Within RPBE + dilute-defect thermodynamics, a Ta self-interstitial (Ta_i) in ditantalum silicide (Ta2Si) in I4/mcm (most stable open-site configuration found, dumbbells excluded) (remark: not checked against measurements) is found to have an E_f^eff (300 °C, stoichiometric) of 7.75 eV, an E_f^eff (300 °C, 0.2 at.% excess Si) of 8.56 eV and an E_f^eff (300 °C, 0.2 at.% excess Ta) of 6.64 eV. Within RPBE on rescaled r2SCAN geometries, (111) cleavage through a layer of substitutional Si on Pt sites in platinum (Pt) in Fm-3m (3.72 Si atoms/nm² (1 per 4 primitive surface cells), charge-neutral supercell, cleaved between atomic layers 2.27 Å apart) (remark: not checked against measurements) is found to have a relaxed cleavage energy (sum over both faces) of 2.26 J m-2. Within HSE06 + transition-state theory with r2SCAN prefactors, oxygen vacancy (V_O) in low-density amorphous InGaZnO4 (ρ = 5.53 g/cm³) (realization no. 1 of the 168-atom cell) (remark: a learned potential made the glass; not checked against measurements) is found to have a log D (base 10, D in cm²/s) for the +2 charge state at 100 °C of -21.0, a log D (base 10, D in cm²/s) for the +2 charge state at 200 °C of -16.9, a log D (base 10, D in cm²/s) for the +2 charge state at 300 °C of -14.2 and a log D (base 10, D in cm²/s) for the +2 charge state at 400 °C of -12.4. A Si vacancy defect (Vac_Si) in beta-trisilicon tetranitride in P6_3/m (charge -2, on the N site with 3 Si at 1.73 Å, atom: N with 1 N at 1.52 Å and 2 Si at 1.72 to 1.77 Å, part of the defect) was studied in r2SCAN ΔSCF (remark: such values missed their lab check), where its N 1s BE shift referenced to the mean over N sites in the pristine host equals 0.16 eV, its initial-state contribution to the N 1s core-level shift relative to the average over N sites in the perfect crystal equals 0.25 eV and its final-state term of the N 1s CLS (referenced to the mean of all N sites in the defect-free bulk) equals -0.09 eV. wurtzite-phase Zn0.67Mg0.33O with an uncompensated oxygen vacancy concentration of 6.25% of O sites (zero stress, one Zn32Mg16O45 special quasirandom structure (SQS)) was studied in HSE06 hybrid DFT (remark: the same calculation in r2SCAN+rVV10 missed its lab check), where its ε_∞ perpendicular to c equals 3.68 and its high-frequency relative permittivity ε_∞ along c equals 3.78. gaseous SEt2 was studied in PBE0-D3(BJ), where its permanent dipole moment equals 1.72 D, its HOMO level equals -6.23 eV, its calculated ΔE_HOMO-LUMO equals 6.01 eV, its ZPE equals 350.0 kJ/mol, its standard-state entropy at 298 K equals 344 J/(mol K) and its ω of the strongest IR band (harmonic) equals 3117 1/cm. Within ωB97M-V/SMD//B3LYP-D4 with 12 explicit outer waters plus a DLPNO-CCSD(T) correction found without them, the deprotonation of aqueous [In(C2H7NO)(H2O)4]³⁺ to give [In(C2H7NO)(OH)(H2O)3]²⁺ and H⁺ (ligand, in any protonation state: ethanolamine) (remark: the same calculation in ωB97M-V/SMD missed its lab check; the method's mean absolute error on like measurements is 1.9 log units; a structure keeps a stray imaginary mode; a species may have a lower form) is found to have a negative base-10 logarithm of the acid dissociation constant at 25 °C of 2.4. The band of the Si-H stretch of SiH bonded to three Si (2 modes per cell) at the reacting site before the step Si-H* + HfCp(NMe2)3 → Si-Hf(C5H5)(NMe2)2* + HNMe2 on hydrogen-terminated silicon (100)-(2×1) with one hydrogen atom at each end of every dimer (supercell cross-section 1.2 nm²) was studied in rev-vdW-DF2 (remark: not checked against measurements), where its I_IR per cell (E ⊥ surface) equals 35 km/mol.